Computed values

With r2SCAN meta-GGA, we obtain for Sc2TaNbO8 (C2) a mean distance from Ta to its 4 nearest neighbours of 1.905 Å and a mean distance from Nb to its 4 nearest neighbours of 1.895 Å.